Simulation summary

With r²SCAN, we obtain for interstitial B at the RuAl(110)/O-terminated α-quartz SiO₂(0001) interface (most stable interstitial site, one solute atom per 1.26 nm², matched at 10:6 surface cells, rotated by 0°, SiO₂ strained by 1.1% and -1%) (remark: not checked against measurements; an idealized interface, with no sites tried inside the SiO2; the partner has distorted; may not be fully relaxed; the host has moments that may be an artifact; the interface was relaxed in a higher electronic state; an atom of the other material was displaced) a segregation energy from an interstitial site in bulk RuAl (negative if bound) of -2.14 eV.